DFT results

HSE predicts that K5AuCl4(010) surface [C2/m, #12] (4.4 Å thick layer) has an ionization energy of 5.27 eV.
LDA predicts that Pb(Al) in ScIn2Al2N5 [Imm2, #44] (1 in every 10 substituted) (remark: doubtful: it includes the strain energy of another functional's geometry) has a substitution energy of 5.22 eV.
rVV10 predicts that Hf2SnSe6 [P-31m, #162] has a volume of 26.4 Å³/atom.
rVV10 predicts that V(Bi)^{0} in Bi2Sb2SeTe5 [C2/m, #12] (cell size N_atoms = 30) has a mean outward shift of the defect site's first shell of neighbours of 0.005 Å and a largest shift of a host atom of 0.480 Å.
GGA-PBEsol predicts that S(i)^{0} in Hg3ZnS4 [P-43m, #215] (32 atoms per supercell, pure elements as reference) has a formation energy of 1.44 eV.
r²SCAN+rVV10 gives SrNiTeO6(11-20) surface [P312, #149] (5.0 Å thick layer) an ionization energy of 6.85 eV.
HSE gives Fr2PdH6(110) surface [Fm-3m, #225] (12.8 Å thick layer) an electron affinity of 1.23 eV.
GGA-PBEsol predicts that the (0001) surface of Fe6Ga [R-3m] (11.4 Å film) has a work function of 4.05 eV.
r²SCAN predicts that Mn(Fe) in Fe2AlSi [P4/mmm, #123] (1 in every 16 substituted) (remark: doubtful) has a density of states within about 0.4 eV of the Fermi level of 0.620 states/eV per atom, a spin polarisation near the Fermi level of -4.14 %, a net spin moment of the cell of 3.176 μB and a largest spin moment on one atom of 2.727 μB.
GGA-PBEsol gives CdZn4S5(100) surface [Imm2, #44] (3.8 Å thick layer) a surface energy of 0.41 J/m2.
GGA-PBEsol gives Zn2Mg2S3Se [Pmm2, #25] a shear modulus (Hill average) of 22.97 GPa, a Young's modulus (Hill average) of 61.61 GPa, a Poisson's ratio (Hill average) of 0.341, a longitudinal speed of sound in a polycrystal of 5.289 km/s, a transverse speed of sound in a polycrystal of 2.599 km/s and an elastic Debye temperature of 311.8 K.
HSEsol gives URh2Si2 [Fmmm, #69] a density of states within about 0.4 eV of the Fermi level of 0.330 states/eV per atom and a largest spin moment on one atom of 2.045 μB. Measurements on URh2Si2 (ThCr2Si2 type, I4/mmm) find an ordered moment of 2 μB (for U).
rMS-RPBEl gives A15 Mo3Pt [Pm-3n] a density of states within about 0.4 eV of the Fermi level of 1.005 states/eV per atom.
LDA gives Sc2HfIn(110) surface [P4/mmm, #123] (6.9 Å thick layer) (remark: doubtful: it includes the strain energy of another functional's geometry) a surface energy of 1.50 J/m2.
PET-MAD-S 1.6+D3(BJ) (machine-learned potential) gives ZrPt2S2Se4 [Cm, #8] a formation energy of -0.86 eV/atom.
optB86b-vdW predicts that AuAgSb(110) surface [F-43m, #216] (9.1 Å thick layer) (remark: doubtful: it includes the strain energy of another functional's geometry) has a surface energy of 0.71 J/m2.
r²SCAN predicts that BeSiSb2(110) surface [I-42d, #122] (10.2 Å thick layer) has an ionization energy of 4.92 eV.
LDA predicts that the (010) surface of Ag2CrGaF8 [Cmmm] (7.6 Å film) has an electron affinity of 5.46 eV.
r²SCAN-L predicts that W2S3Te [C2/m, #12] has a hole mass (harmonic mean over directions) of 0.831 m_e.
PET-OMat-S (machine-learned potential) predicts that V(Sn)^{0} in CaCuSn [Pnma, #62] (24 atoms per supercell, pure elements as reference) has a formation energy of 1.96 eV.
r²SCAN gives Pd(Ni) (9-fold site) in Hf2TiPt2Ni2As4 [Pm, #6] (1 in every 6 substituted) a substitution energy of 0.18 eV.
optB88-vdW predicts that Sc3Ir3Ge2Si [P31m, #157] has a density of states within about 0.4 eV of the Fermi level of 0.341 states/eV per atom.
GGA-PBEsol predicts that TiCr2O6 [P-31m, #162] has a formation energy of -2.31 eV/atom.
MS-PBEl gives the (11-20) surface of Hf2Te3 [R-3] (10.3 Å film) a density of states within about 0.2 eV of the Fermi level of 0.437 states/eV per atom.
BEEF-vdW gives Ti(Mn)^{0} in TiMnO4 [P2_1/c, #14] (cell size N_atoms = 36) a net spin moment of the cell of 3 μB and a largest spin moment on one atom of 2.626 μB.
HSE gives the (100) surface of MgCu2GeSe4 [I-42m] (11.4 Å film) a theoretical band gap of 1.54 eV.
rev-vdW-DF2 gives Ti3InAl2(110) surface [P4/mmm, #123] (8.1 Å thick layer) (remark: doubtful: it includes the strain energy of another functional's geometry) a surface energy of 1.69 J/m2.
rVV10 predicts that a sheet of ZrPt2Se5Te [Cm, #8] (2-layer-thick film) has a cleavage energy of 0.43 J/m2.
HSE predicts that Ti6Sn2O(0001) surface [P-3m1, #164] (14.2 Å thick layer) has a work function of 4.33 eV.
MACE-MPA-0 (machine-learned potential) gives O(i)^{0} in MgSc2GeO6 [R3, #146] (40 atoms per supercell, pure elements as reference) a formation energy of 1.75 eV.
r²SCAN gives the (100) surface of SrMoO4 [Cmcm] (7.6 Å film) an electron affinity of 3.22 eV.
HSE gives Fe(Ge) (3-fold site) in ZrGe2N4 [R3m, #160] (1 in every 8 substituted) (remark: doubtful: it includes the strain energy of another functional's geometry) a substitution energy of 1.47 eV.